DFT results

monoclinic MnTeSe<sub>4</sub> [C2/m, monoclinic]; r²SCAN+rVV10; Mn magnetic moment 3.36 Bohr magnetons; Te magnetic moment 0.03 Bohr magnetons
hexagonal Sm<sub>3</sub>FeGaS<sub>7</sub> [P6<sub>3</sub>, hexagonal]; r2SCAN meta-GGA (remark: 4f levels left out); ΔE<sub>hull</sub> 3 meV/atom; volumetric mass density 5.19 g/cm3; net moment of the non-4f electrons 0.00 μB per formula unit